[LAK on r²SCAN geometries] silicon (space group Fd-3m) with a substitutional titanium concentration of 1.5×10²¹ atoms/cm³ (3.12 at.%), periodic charge-neutral doping, pristine r2SCAN lattice constants, SOC not included (remark: not checked against measurements): mean position above Ev of the Ti d level in the conduction band = 1.73 eV, energy above the valence band edge of the bottom of the conduction-band Ti d level = 1.01 eV, high-energy edge of the titanium d level in the conduction band, measured from the top of the valence band = 2.59 eV, electron filling of the titanium d level resonant with the conduction band = 0.0 %, degree of localisation on Ti of the Ti d level in the conduction band = 63 %